Task: estimate the LDA result for perovskite-phase SrTiO3 with In occupying 1 of the Ti sites and F occupying 1 of the O sites in 4 formula units (stress-free P1 cell, most stable ordering found, pseudocubic frame with a ≤ b ≤ c) (remark: the same calculation in PBEsol on the r2SCAN+rVV10 structure missed its lab check).
Answer: aa component of the electronic dielectric tensor 5.37, ε^∞_bb 4.96 and optical dielectric constant along the c axis 5.24

Q: What does RPBE give for V_Si on Si-terminated C40-TaSi2(10-10) (surface atoms displaced to the lowest-energy structure found in the as-cut cell) (remark: not checked against measurements; a lower form of the defect may exist; this form of the face wouldn't be stable in equilibrium)?
A: The effective formation energy (stoichiometric bulk reference, 300 °C) is 0.24 eV.

Q: What does r²SCAN give for vacancy-mediated cobalt diffusion in Al3Ti in I4/mmm (replacing aluminum, with an aluminum-site vacancy as its partner)?
A: The Bader charge on Co at the saddle point is -0.82 e, the Co magnetic moment at the saddle point is 1.77 μB, the saddle-point relaxation volume is -6.1 Å³, the shortest Co–Al separation in the transition-state geometry is 2.54 Å and the shortest Co–Ti separation in the transition-state geometry is 2.59 Å.

Task: estimate the GGA-PBEsol result for a periodic (001) heterostructure of rutile-structured TiO2 and HfO2 (2 + 1 cation planes per period, cell relaxed to zero stress, P21/c) (remark: not checked against measurements; the rutile cell can't hold a distortion that may lower it; functionals give different space groups).
Answer: lowest optical phonon frequency at q = 0 (36-atom cell, no non-analytic correction) 45 cm-1 and max. optical phonon freq. at Γ (36-atom cell, no NAC) 800 cm-1